{"compound": "amorphous Si–Ca–La–O–N (21.9 at.% Si, 14.2 at.% Ca, 4.5 at.% La, 49.4 at.% O and 10.1 at.% N)", "method": "r2SCAN+U with HSE06's shift", "remark": "a learned potential made the glass", "calculated E_Tauc [eV]": 5.266, "refractive index at 633 nm": 1.768}
{"compound": "Cu3VTeS3", "space_group": "R3m", "system": "n-type conduction", "method": "HSE06 + SOC", "S at carrier concentration 1e+18 cm⁻³ and T = 600 K [μV K⁻¹]": -791, "S at carrier concentration 1e+19 cm⁻³ and T = 600 K [μV K⁻¹]": -593, "S at carrier concentration 1e+20 cm⁻³ and T = 600 K [μV K⁻¹]": -395, "S at carrier concentration 1e+21 cm⁻³ and T = 600 K [μV K⁻¹]": -203}
{"compound": "EuPd3B", "space_group": "Pm-3m", "method": "DFT (r2SCAN)", "remark": "elastically unstable", "44 component of the elastic stiffness tensor in Voigt notation [GPa]": -7.1}
{"compound": "Cs6Br3Cl2", "space_group": "C2/m", "method": "r2SCAN+rVV10", "hole effective mass at 17° from the normal to the bc plane [mₑ]": 2.1, "hole mass 17° off the c-axis [mₑ]": 3.1, "effective hole mass parallel to b [mₑ]": 3.6}
{"compound": "SrAg2SiS4", "space_group": "I222", "method": "DFT (r2SCAN)", "root-mean-square displacement of Ag along one axis at 0 K [angstrom]": 0.054, "root-mean-square displacement of Sr along one axis at 0 K [angstrom]": 0.050, "root-mean-square displacement of Si along one axis at 0 K [angstrom]": 0.049, "root-mean-square displacement of S along one axis at 0 K [angstrom]": 0.055}
{"compound": "MgZrTi", "space_group": "Cmcm", "method": "r2SCAN + SOC", "magnetocrystalline anisotropy constant [MJ/m³]": 0.018, "MCA energy [meV per magnetic atom]": 0.0070}
{"compound": "SrAg3Au2", "space_group": "P6/mmm", "system": "197Au Mössbauer spectrum", "method": "DFT (r2SCAN)", "Au Mössbauer ΔE_Q [mm/s]": -2.43, "electric field gradient V_zz at Au [×10²¹ V/m²]": -22.9, "electric field gradient asymmetry η at the gold nucleus": 0.00}
{"compound": "GaPSeS3", "space_group": "P1", "method": "DFT (r2SCAN)", "phonon free energy at 298 K [meV per atom]": 1}